Simulation summary

Task: estimate the HISS result for C1 Co1 Ga1 Mo1 (P-3m1, no. 164).
Answer: calculated band gap 0.0 eV

Task: estimate the MACE-MPA-0 (machine-learned potential) result for As2 Ba1 O8 Ti1 (P-3, no. 147).
Answer: volume per atom 15 Å3/atom

Task: estimate the vdW-DF2 result for Cu1 Fe2 Ni2 Ru1 (C2, no. 5) (up-up-down spin configuration).
Answer: net magnetic moment μ 0.3 Bohr magnetons per atom

Q: What does r²SCAN give for Cd1 Pb3 Se2 Te2 (R3m, no. 160)?
A: The calculated minimum direct band gap is 1.005 eV.